Relaxed structures from a DFT study of N on O's site near the interface of amorphous Al2O3 on amorphous InGa3Zn2O8

They can include metastable forms and reference structures, such as a clean host or a free molecule. Learned potentials proposed many of the starting structures, and made any amorphous part.

A periodic cell (Al52Ga30In10NO157Zn20, net moment 1 μB), relaxed in r2SCAN:
270
Lattice="11 0 0 0 11 0 0 0 25.3497" pbc="T T T"
Ga 8.37 3.918 0.224
O 7.877 9.39 0.224
O 0.288 9.918 0.285
In 2.515 3.915 0.428
Zn 7.575 0.342 0.707
Zn 3.598 0.706 0.68
O 5.633 7.205 0.748
Ga 5.549 5.239 0.946
Ga 9.594 9.103 0.926
Ga 3.435 7.35 0.992
O 3.691 5.482 1.145
O 8.953 5.48 1.149
O 5.787 3.198 1.197
In 10.983 6.205 1.235
O 1.518 7.741 1.188
O 8.98 2.839 1.61
O 2.98 2.31 1.681
Zn 10.928 2.884 1.697
O 3.286 10.138 1.734
O 0.363 1.002 1.766
Zn 1.442 9.719 1.908
O 9.002 10.572 2.136
O 6.287 0.369 2.17
O 0.782 4.488 2.317
O 9.879 7.813 2.325
Ga 6.046 2.11 2.614
O 6.029 5.511 2.778
Zn 8.315 6.417 2.766
O 3.939 7.841 2.753
O 7.279 8.018 3.08
Ga 10.301 0.397 3.171
Zn 8.683 3.701 3.27
Ga 5.638 7.302 3.262
Ga 3.861 9.902 3.447
Ga 2.821 2.035 3.467
In 7.312 10.032 3.456
O 0.39 9.851 3.623
O 7.286 2.468 3.938
O 4.653 2.563 3.853
Zn 4.791 4.603 3.897
O 0.972 6.758 3.858
Ga 10.716 8.089 3.961
O 2.858 0.369 4.148
Ga 1.275 4.855 4.061
O 10.022 1.882 4.287
O 8.732 5.259 4.308
Zn 2.823 7.163 4.294
O 5.444 9.8 4.363
O 1.751 2.991 4.573
O 3.121 5.243 4.652
O 8.674 10.698 4.933
O 2.999 8.929 5.019
O 5.209 7.236 5.111
Ga 8.33 1.55 5.215
Zn 1.631 10.319 5.155
Ga 5.503 2.485 5.549
O 5.915 4.295 5.61
O 10.031 8.009 5.635
Zn 10.69 3.001 5.844
O 0.536 4.775 5.81
Ga 4.689 8.863 5.934
O 6.674 1.191 6.108
In 7.817 5.029 6.219
Zn 4.811 5.91 6.387
O 8.765 2.905 6.503
In 2.453 3.912 6.509
Zn 10.772 6.381 6.632
O 4.051 2.472 6.703
In 9.126 9.557 6.69
O 0.647 10.269 6.767
O 4.619 10.457 6.942
O 7.092 9.153 7.212
O 0.942 2.564 7.418
Ga 6.389 10.845 7.368
O 9.198 5.78 7.502
O 6.311 6.042 7.644
O 1.31 7.115 7.574
Zn 1.458 0.72 7.685
O 3.639 5.146 7.713
O 4.217 8.065 7.731
O 8.761 0.254 8.021
Ga 0.901 8.808 7.954
Ga 4.432 1.929 8.415
In 8.032 2.247 8.492
O 10.113 8.962 8.559
Ga 3.878 9.81 8.579
O 3.131 0.699 8.727
O 6.111 1.172 8.697
Zn 2.89 6.715 8.744
In 6.155 7.844 8.787
Ga 5.422 4.851 8.911
O 7.11 4.027 9.068
O 2.128 9.439 9.148
Ga 0.358 2.791 9.207
Zn 8.758 5.159 9.26
O 0.215 0.881 9.541
O 4.462 3.329 9.592
O 9.637 3.259 9.55
O 5.407 9.697 9.683
Ga 9.593 10.902 9.712
O 1.58 4.04 9.797
O 4.816 6.33 9.937
O 7.76 7.354 9.991
Ga 9.482 7.942 9.979
Zn 1.94 0.165 10.304
O 10.024 6.256 10.418
Zn 6.326 0.227 10.54
O 8.232 1.001 10.513
O 2.062 6.92 10.659
Ga 3.056 3.35 10.801
O 9.782 9.504 11.03
In 0.702 5.386 11.216
N 2.457 1.725 11.436
O 2.678 9.916 11.645
In 9.141 2.572 11.68
Zn 7.87 6.301 11.744
Ga 4.454 6.361 11.76
O 5.431 1.032 12.045
O 3.573 4.683 12.018
Ga 2.127 8.217 11.963
O 10.971 3.529 12.085
O 8.197 4.445 12.145
Zn 3.66 0.474 12.432
O 6.096 6.888 12.407
Ga 1.042 1.615 12.657
O 10.29 1.029 12.809
Ga 9.843 9.126 12.877
O 3.514 7.471 12.97
O 8.519 7.823 12.983
O 0.596 8.309 13.068
O 0.662 5.636 13.326
Ga 6.228 1.862 13.426
O 1.981 0.055 13.508
Ga 6.756 8.223 13.544
O 8.062 2.11 13.636
O 6.005 3.668 13.712
Zn 4.114 4.113 13.741
Al 7.843 4.093 13.841
O 6.616 10.016 13.786
Al 0.152 4.049 13.87
O 1.326 2.735 14.051
Al 0.697 7.04 14.337
O 9.728 10.018 14.477
Ga 9.475 0.933 14.587
O 9.539 4.018 14.618
O 7.514 5.605 14.804
Al 3.771 7.488 14.801
O 4.22 5.689 15.005
O 5.537 1.344 15.117
O 5.779 7.601 15.093
O 3.406 9.272 15.107
Al 2.047 10.425 15.149
O 2.124 6.809 15.287
Al 6.505 10.826 15.315
O 10.35 7.263 15.406
O 3.323 3.412 15.49
Al 5.891 5.776 15.624
Al 1.502 2.488 15.81
Al 8.775 6.492 15.766
O 8.088 0.372 15.919
O 10.565 1.894 15.916
O 0.861 4.289 15.867
Al 2.568 5.118 15.85
O 2.33 0.928 16.019
Al 9.975 8.991 15.985
O 0.721 9.632 16.047
O 8.283 8.221 16.101
Al 4.831 2.69 16.154
Al 9.849 3.558 16.395
O 5.851 4.122 16.497
O 5.776 9.8 16.524
Al 6.613 8.206 16.747
Al 4.116 9.342 16.747
O 8.154 2.87 16.975
O 9.043 5.175 16.956
O 4.142 7.635 17.049
O 6.75 6.367 17.181
Al 7.369 4.417 17.382
Al 8.049 1.205 17.48
O 2.667 5.289 17.601
O 2.967 10.196 17.649
O 4.396 1.939 17.653
O 1.643 2.56 17.755
Al 1.219 9.62 17.776
Al 2.776 1.024 17.909
Al 2.95 6.962 18.15
O 10.273 9.122 18.103
O 10.424 3.474 18.199
O 1.493 7.955 18.236
O 6.622 0.617 18.338
Al 1.287 4.333 18.337
O 9.452 0.818 18.489
Al 0.018 1.801 18.519
O 6.934 8.54 18.473
O 0.993 0.215 18.574
O 0.221 5.734 18.592
Al 7.342 6.84 18.94
Al 9.56 5.064 18.951
Al 10.848 7.439 18.954
O 7.6 4.785 19.101
O 9.09 6.873 19.083
Al 5.224 1.563 19.21
Al 9.546 10.251 19.349
Al 6.468 10.067 19.385
O 3.485 0.946 19.668
O 4.815 9.359 19.655
O 3.546 6.799 19.783
O 6.048 2.917 20.132
O 1.981 4.244 20.066
O 6.049 6.448 20.094
O 0.57 1.905 20.236
O 8.052 10.084 20.233
Al 1.085 0.161 20.471
Al 6.235 4.707 20.529
O 5.798 0.468 20.629
Al 4.995 7.836 20.637
O 2.2 9.75 20.591
O 9.877 4.711 20.678
O 0.278 7.509 20.677
Al 3.879 10.485 20.68
Al 3.028 5.496 20.826
O 10.538 10.332 20.771
Al 1.397 3.034 21.244
O 4.461 4.613 21.398
Al 6.657 1.822 21.484
Al 0.131 5.839 21.537
Al 1.822 8.158 21.534
O 6.339 8.584 21.624
O 1.887 6.253 21.931
O 3.683 8.2 21.888
Al 7.697 9.576 21.898
O 8.339 2.353 21.969
O 7.275 4.891 22.035
Al 8.957 4.216 22.143
O 1.102 0.419 22.27
O 2.778 2.455 22.253
O 0.503 3.982 22.396
O 4.006 10.934 22.491
Al 10.72 10.192 22.59
Al 4.216 3.403 22.669
O 9.191 9.07 22.721
O 5.71 2.469 22.847
O 9.873 6.046 22.774
O 7.194 0.111 22.853
Al 2.573 0.832 23.047
O 0.912 8.845 23.037
Al 6.661 5.784 23.446
Al 8.533 1.371 23.462
O 5.085 6.4 23.46
Al 4.301 7.925 23.487
Al 5.466 10.816 23.535
Al 9.332 7.487 23.552
O 10.035 0.491 23.878
O 9.325 3.776 23.939
O 7.663 7.127 24.048
Al 0.091 3.984 24.072
O 5.468 9.156 24.157
O 4.105 3.501 24.428
O 2.969 8.041 24.638
O 2.156 0.574 24.702
Al 5.764 2.609 24.768
O 6.703 4.592 24.825
Al 1.139 8.413 24.783
O 5.172 0.881 24.905
O 7.59 1.93 24.865
O 0.976 5.187 24.992
O 10.349 7.724 24.991
O 0.559 2.617 25.093
Al 6.664 8.211 25.078
Al 0.449 0.772 25.24

A periodic cell (Al52Ga30In10NO157Zn20, charge +1), relaxed in r2SCAN:
270
Lattice="11 0 0 0 11 0 0 0 25.3497" pbc="T T T"
Ga 8.364 3.9 0.228
O 7.872 9.382 0.228
O 0.283 9.907 0.289
In 2.511 3.903 0.433
Zn 7.577 0.338 0.724
Zn 3.597 0.681 0.689
O 5.601 7.185 0.707
Ga 9.588 9.092 0.934
Ga 5.539 5.228 0.966
Ga 3.429 7.337 1.014
O 5.787 3.197 1.212
O 3.68 5.466 1.17
O 8.942 5.464 1.151
In 10.977 6.19 1.248
O 1.512 7.727 1.204
O 8.98 2.821 1.613
O 2.983 2.295 1.68
Zn 10.927 2.872 1.7
O 3.291 10.104 1.734
O 0.359 0.99 1.769
Zn 1.439 9.71 1.91
O 8.986 10.558 2.14
O 6.273 0.353 2.181
O 0.778 4.473 2.332
O 9.862 7.794 2.332
Ga 6.034 2.095 2.622
O 6.005 5.515 2.801
Zn 8.296 6.401 2.765
O 3.933 7.819 2.786
O 7.251 8.002 3.082
Ga 10.287 0.382 3.168
Zn 8.692 3.668 3.28
Ga 5.62 7.29 3.342
Ga 2.813 2.018 3.461
Ga 3.852 9.873 3.456
In 7.289 10.016 3.471
O 0.376 9.833 3.608
O 4.641 2.542 3.865
O 7.271 2.452 3.95
Zn 4.765 4.571 3.891
O 0.949 6.729 3.883
Ga 10.701 8.076 3.966
O 2.855 0.351 4.136
Ga 1.264 4.828 4.083
O 10.006 1.869 4.282
O 8.72 5.239 4.302
Zn 2.789 7.152 4.325
O 5.421 9.777 4.398
O 1.753 2.969 4.582
O 3.117 5.231 4.693
O 8.665 10.685 4.927
O 2.964 8.921 5.045
Zn 1.602 10.341 5.136
Ga 8.309 1.525 5.218
O 5.183 7.238 5.177
Ga 5.49 2.451 5.562
O 5.895 4.267 5.615
O 10.029 8.003 5.645
O 0.521 4.72 5.834
Zn 10.702 2.925 5.856
Ga 4.635 8.87 5.982
O 6.655 1.151 6.128
In 7.807 4.979 6.202
Zn 4.784 5.858 6.384
O 8.757 2.878 6.497
In 2.439 3.87 6.537
Zn 10.752 6.345 6.607
O 4.046 2.449 6.732
In 9.116 9.575 6.696
O 0.559 10.299 6.701
O 4.543 10.459 7.003
O 7.083 9.165 7.206
O 0.948 2.486 7.435
Ga 6.321 10.82 7.418
O 9.179 5.752 7.483
O 1.337 7.078 7.487
O 6.297 6.029 7.623
Zn 1.482 0.62 7.745
O 3.646 5.112 7.74
O 4.209 8.06 7.799
Ga 0.85 8.766 7.799
O 8.84 0.26 8.073
Ga 4.449 1.943 8.447
In 8.044 2.234 8.482
O 10.108 8.876 8.493
O 6.128 1.195 8.712
Zn 2.888 6.715 8.72
Ga 3.868 9.787 8.681
In 6.189 7.832 8.787
O 3.142 0.75 8.851
Ga 5.428 4.846 8.934
O 2.024 9.551 8.941
O 7.132 4.043 9.022
Ga 0.372 2.767 9.214
Zn 8.793 5.159 9.27
O 9.649 3.243 9.529
O 5.519 9.731 9.605
O 0.264 0.879 9.666
O 4.505 3.321 9.65
O 1.627 3.973 9.811
Ga 9.596 10.933 9.775
Ga 9.52 7.913 9.945
O 4.877 6.321 9.952
O 7.805 7.28 9.961
Zn 1.954 0.069 10.347
O 10.12 6.243 10.349
O 8.224 1.023 10.548
Zn 6.319 0.257 10.572
O 2.164 6.925 10.637
Ga 3.086 3.318 10.835
O 9.794 9.488 10.997
In 0.783 5.403 11.2
O 3.048 9.785 11.287
N 2.473 1.659 11.495
In 9.152 2.604 11.677
Zn 7.818 6.313 11.743
Ga 4.412 6.385 11.749
Ga 2.21 8.312 11.901
O 10.969 3.569 12.048
O 3.538 4.681 12.027
O 5.35 1.013 12.066
O 8.179 4.464 12.126
O 6.063 6.927 12.397
Zn 3.646 0.227 12.483
O 10.268 1.052 12.808
Ga 1.05 1.501 12.758
Ga 9.858 9.112 12.851
O 3.492 7.481 12.99
O 8.506 7.838 12.957
O 0.635 8.326 12.979
O 0.72 5.64 13.306
Ga 6.194 1.871 13.414
Ga 6.744 8.249 13.533
O 1.943 10.993 13.491
O 8.037 2.126 13.624
O 5.989 3.681 13.678
Al 0.154 4.061 13.812
Zn 4.113 4.146 13.754
Al 7.831 4.097 13.826
O 6.599 10.042 13.781
O 1.349 2.763 14.025
Al 0.744 7.071 14.273
O 9.733 10.023 14.443
Ga 9.454 0.942 14.578
O 9.548 4.044 14.585
O 7.511 5.612 14.79
Al 3.769 7.512 14.819
O 4.219 5.711 15.013
O 5.534 1.364 15.121
O 5.791 7.62 15.093
O 3.415 9.308 15.103
Al 2.043 10.463 15.139
O 2.12 6.834 15.296
O 10.367 7.286 15.318
Al 6.5 10.849 15.314
O 3.317 3.433 15.498
Al 5.893 5.796 15.623
Al 8.809 6.494 15.708
Al 1.518 2.505 15.805
O 8.094 0.38 15.911
O 10.574 1.91 15.877
O 0.856 4.291 15.875
Al 2.559 5.141 15.851
Al 9.991 8.996 15.94
O 2.344 0.947 16.038
O 0.722 9.653 16.047
O 8.311 8.213 16.091
Al 4.829 2.709 16.157
Al 9.877 3.583 16.369
O 5.862 4.134 16.481
O 5.789 9.813 16.527
Al 6.639 8.219 16.733
Al 4.123 9.366 16.74
O 9.062 5.201 16.933
O 8.175 2.889 16.951
O 4.13 7.654 17.03
O 6.744 6.379 17.182
Al 7.386 4.436 17.356
Al 8.062 1.227 17.47
O 2.662 5.304 17.602
O 4.4 1.96 17.658
O 2.98 10.204 17.668
O 1.642 2.57 17.763
Al 1.222 9.631 17.776
Al 2.78 1.037 17.909
Al 2.953 6.977 18.143
O 10.282 9.124 18.119
O 10.426 3.486 18.194
O 1.495 7.965 18.246
O 6.634 0.639 18.331
Al 1.29 4.336 18.335
O 9.457 0.827 18.488
Al 0.023 1.813 18.529
O 6.948 8.553 18.463
O 0.997 0.222 18.584
O 0.226 5.742 18.612
Al 7.345 6.847 18.926
Al 10.845 7.455 18.948
Al 9.559 5.064 18.953
O 7.608 4.79 19.084
O 9.095 6.877 19.095
Al 5.231 1.582 19.207
Al 9.549 10.257 19.349
Al 6.481 10.087 19.361
O 3.494 0.96 19.67
O 4.84 9.361 19.681
O 3.561 6.804 19.775
O 6.055 2.928 20.137
O 1.982 4.246 20.066
O 6.063 6.456 20.097
O 0.566 1.909 20.249
O 8.049 10.08 20.238
Al 1.087 0.161 20.476
Al 6.246 4.713 20.523
O 5.803 0.476 20.622
Al 4.991 7.825 20.642
O 2.216 9.757 20.603
O 9.871 4.704 20.682
O 0.277 7.506 20.683
Al 3.894 10.508 20.681
Al 3.036 5.496 20.809
O 10.541 10.323 20.776
Al 1.402 3.035 21.249
O 4.462 4.619 21.401
Al 6.656 1.827 21.487
Al 0.125 5.819 21.547
Al 1.829 8.175 21.545
O 6.343 8.575 21.646
O 1.884 6.267 21.904
O 3.686 8.185 21.9
Al 7.704 9.585 21.908
O 8.338 2.349 21.973
O 7.275 4.887 22.036
Al 8.95 4.201 22.145
O 1.103 0.415 22.276
O 2.779 2.454 22.26
O 0.516 3.999 22.4
O 4.011 10.935 22.495
Al 10.721 10.193 22.6
Al 4.217 3.403 22.672
O 9.193 9.067 22.727
O 9.869 6.045 22.777
O 7.194 0.11 22.858
O 5.708 2.465 22.852
O 0.912 8.839 23.044
Al 2.574 0.829 23.054
O 5.09 6.402 23.434
Al 8.533 1.372 23.471
Al 6.669 5.773 23.454
Al 4.295 7.927 23.506
Al 5.467 10.823 23.544
Al 9.331 7.484 23.56
O 10.034 0.488 23.883
O 9.326 3.766 23.939
Al 0.091 3.978 24.076
O 7.66 7.122 24.052
O 5.47 9.155 24.152
O 4.106 3.508 24.432
O 2.157 0.56 24.708
O 2.962 8.023 24.651
Al 5.759 2.611 24.776
O 6.694 4.584 24.83
Al 1.133 8.4 24.794
O 5.169 0.882 24.915
O 7.586 1.928 24.874
O 0.972 5.181 25.001
O 10.347 7.712 24.999
O 0.563 2.609 25.093
Al 6.662 8.207 25.081
Al 0.449 0.763 25.244

A periodic cell (Al52Ga30In10NO157Zn20, charge +3), relaxed in r2SCAN:
270
Lattice="11 0 0 0 11 0 0 0 25.3497" pbc="T T T"
Ga 8.307 3.903 0.225
O 7.812 9.379 0.207
O 0.262 9.911 0.279
In 2.492 3.904 0.416
Zn 7.374 0.293 0.647
O 5.565 7.171 0.629
Zn 3.575 0.699 0.706
Ga 9.547 9.128 0.897
Ga 5.516 5.228 0.966
Ga 3.457 7.34 0.979
O 3.66 5.464 1.142
O 8.911 5.487 1.069
O 5.771 3.202 1.198
In 10.959 6.215 1.217
O 1.522 7.734 1.174
O 8.999 2.839 1.571
O 0.355 1.016 1.733
O 2.959 2.308 1.699
Zn 10.937 2.894 1.652
O 3.279 10.158 1.808
Zn 1.447 9.675 1.878
O 8.948 10.553 2.145
O 6.23 0.367 2.25
O 0.739 4.497 2.31
O 9.828 7.816 2.281
Ga 6.013 2.131 2.635
Zn 8.251 6.445 2.662
O 5.989 5.526 2.801
O 3.955 7.821 2.771
Ga 10.274 0.41 3.096
O 7.218 8.017 3.102
Zn 8.707 3.729 3.202
Ga 5.607 7.283 3.414
Ga 2.784 2.027 3.478
Ga 3.872 9.924 3.51
In 7.287 10.023 3.5
O 0.36 9.863 3.565
O 7.287 2.547 3.9
O 4.612 2.598 3.88
Zn 4.737 4.638 3.928
O 0.887 6.758 3.853
Ga 10.648 8.11 3.916
Ga 1.19 4.855 4.058
O 8.731 5.303 4.207
Zn 2.746 7.147 4.24
O 2.907 0.4 4.261
O 10.009 1.859 4.253
O 5.425 9.753 4.5
O 1.701 2.968 4.602
O 3.041 5.236 4.628
O 2.955 8.892 5.01
O 8.608 10.722 5.006
Ga 8.295 1.578 5.133
Zn 1.542 10.272 5.065
O 5.194 7.156 5.251
Ga 5.396 2.501 5.579
O 10.094 8.168 5.631
O 5.875 4.281 5.681
Zn 10.805 2.865 5.81
O 0.461 4.765 5.816
O 6.595 1.202 6.027
Ga 4.566 8.791 5.991
In 7.872 5.008 6.086
O 8.761 2.906 6.442
In 2.401 4.026 6.494
Zn 4.871 5.837 6.605
Zn 10.844 6.509 6.575
O 3.963 2.363 6.813
In 9.16 9.652 6.771
O 1.083 10.508 6.864
O 4.413 10.479 7.051
Zn 2.381 0.885 7.239
Ga 6.222 10.878 7.237
O 9.209 5.88 7.344
O 7.125 9.302 7.302
O 1.117 2.47 7.414
O 1.439 7.244 7.44
O 3.515 5.156 7.764
O 6.46 5.893 7.781
O 4.347 8.035 7.804
Ga 1.073 8.954 7.877
O 9.246 0.354 8.152
In 8.218 2.206 8.386
O 10.286 8.866 8.4
Ga 4.593 2.029 8.548
O 6.25 1.193 8.635
Zn 2.862 6.733 8.724
Ga 3.982 9.718 8.749
In 6.307 7.858 8.798
O 3.254 0.922 9.092
Zn 9.076 5.191 9.079
Ga 0.577 2.684 9.164
O 2.239 9.442 9.24
O 9.874 3.277 9.325
Ga 5.903 4.895 9.26
O 7.484 3.954 9.508
O 4.758 3.441 9.686
O 5.519 9.674 9.757
Ga 9.773 0.082 9.933
O 1.692 3.974 9.937
Ga 9.676 8.01 9.893
O 5.076 6.354 10.039
O 7.94 7.458 9.959
O 0.426 1.091 10.259
O 10.197 6.286 10.289
Zn 2.123 0.027 10.435
Zn 6.421 0.248 10.518
O 8.297 1.133 10.518
O 2.201 6.996 10.666
Ga 3.3 3.627 10.77
O 9.972 9.543 10.947
In 0.822 5.471 11.188
In 8.806 3.019 11.313
Zn 8.015 6.579 11.745
Ga 4.605 6.494 11.824
N 2.688 2.077 11.914
O 2.846 10.087 11.905
O 10.762 3.399 12.036
Ga 2.248 8.357 11.976
O 5.52 0.802 12.097
O 3.687 4.841 12.065
O 8.261 4.743 12.241
Ga 0.574 1.694 12.321
O 6.235 6.993 12.473
O 3.447 1.846 12.827
O 10.375 0.445 12.894
Ga 10.014 9.441 12.898
O 3.647 7.587 12.964
O 8.604 8.113 12.959
O 0.651 8.356 13.016
Zn 4.431 10.287 13.056
O 0.609 5.585 13.236
Ga 6.308 1.788 13.401
O 8.168 2.102 13.534
O 6.098 3.612 13.584
Zn 4.268 4.138 13.741
Ga 6.88 8.239 13.672
Al 7.845 4.136 13.846
O 1.085 2.523 13.897
Al 0.085 4.017 13.882
O 6.286 9.979 13.894
Al 0.699 7.04 14.232
Ga 9.414 0.85 14.636
O 9.486 4.073 14.676
O 3.472 9.421 14.715
O 9.635 9.959 14.676
O 7.477 5.616 14.835
Al 3.808 7.606 14.884
O 4.232 5.731 14.999
O 5.474 1.355 15.081
O 2.133 6.836 15.182
O 5.819 7.615 15.174
O 3.297 3.398 15.352
O 10.378 7.176 15.359
Al 6.315 10.824 15.453
O 0.899 4.262 15.627
Al 2.297 10.26 15.641
Al 1.428 2.458 15.665
Al 2.558 5.116 15.725
Al 5.871 5.793 15.669
Al 8.833 6.383 15.743
O 7.928 0.379 15.918
O 2.305 0.957 15.91
O 10.479 1.882 15.909
Al 10.005 8.874 16.026
Al 4.761 2.678 16.117
O 0.763 9.503 16.099
O 8.326 8.088 16.17
Al 9.692 3.476 16.419
O 5.8 4.095 16.453
O 5.702 9.723 16.656
Al 6.673 8.166 16.779
O 8.056 2.824 17.024
O 8.962 5.123 17.001
O 3.956 7.678 17.011
O 6.637 6.322 17.267
Al 7.273 4.382 17.418
O 2.893 10.172 17.411
Al 7.961 1.147 17.514
O 2.578 5.229 17.495
O 4.359 1.916 17.626
Al 4.336 9.256 17.644
O 1.586 2.553 17.668
Al 2.715 1.07 17.86
Al 1.106 9.549 17.855
Al 2.829 6.86 18.1
O 10.243 9.077 18.137
O 10.39 3.45 18.162
Al 1.238 4.294 18.314
O 1.453 7.922 18.344
O 6.569 0.532 18.397
O 9.434 0.784 18.433
O 0.988 0.196 18.527
Al 10.982 1.773 18.462
O 6.883 8.48 18.535
O 0.18 5.709 18.563
Al 9.519 5.022 18.941
Al 7.292 6.761 18.992
Al 10.778 7.386 19.015
O 7.539 4.722 19.136
O 9.037 6.82 19.117
Al 5.188 1.498 19.202
O 4.639 9.311 19.409
Al 9.534 10.261 19.352
O 3.412 0.879 19.595
Al 6.463 9.951 19.581
O 3.543 6.716 19.702
O 1.956 4.216 20.023
O 0.547 1.893 20.181
O 6.034 2.785 20.178
O 6.02 6.378 20.165
O 8.08 10.206 20.275
Al 1.076 0.163 20.452
O 5.623 0.339 20.619
Al 6.193 4.597 20.551
Al 4.921 7.744 20.561
O 2.167 9.733 20.552
O 9.868 4.678 20.665
O 0.2 7.461 20.73
O 10.554 10.297 20.747
Al 3.846 10.474 20.701
Al 3.015 5.445 20.798
Al 1.376 3.007 21.21
O 6.286 8.787 21.224
O 4.427 4.53 21.362
Al 1.763 8.152 21.518
Al 6.643 1.65 21.555
Al 0.124 5.781 21.569
O 3.678 8.241 21.8
O 8.322 2.33 21.938
O 1.899 6.254 21.894
Al 7.667 9.626 21.909
O 7.245 4.834 22.036
Al 8.909 4.171 22.079
O 1.061 0.429 22.249
O 2.746 2.422 22.221
O 0.527 3.988 22.373
O 3.929 10.914 22.513
Al 10.684 10.204 22.58
Al 4.189 3.344 22.654
O 9.149 9.06 22.713
O 7.053 0.115 22.764
O 9.852 5.944 22.831
O 5.664 2.396 22.86
O 0.886 8.851 23.021
Al 2.518 0.828 23.054
O 5.062 6.413 23.268
Al 6.616 5.758 23.414
Al 4.246 7.909 23.429
Al 9.316 7.453 23.529
Al 5.408 10.821 23.523
Al 8.733 1.707 23.563
O 10.046 0.537 23.892
O 9.32 3.571 23.894
Al 0.088 3.991 24.044
O 7.619 7.129 23.959
O 5.478 9.116 24.013
O 4.072 3.458 24.417
O 2.951 8.035 24.61
O 2.15 0.546 24.714
Al 5.731 2.584 24.766
O 6.665 4.594 24.805
Al 1.117 8.409 24.768
O 7.549 1.945 24.875
O 5.194 0.822 24.965
O 0.943 5.194 24.981
O 10.323 7.724 24.966
Al 6.628 8.193 25.016
O 0.594 2.624 25.057
Al 0.445 0.766 25.235
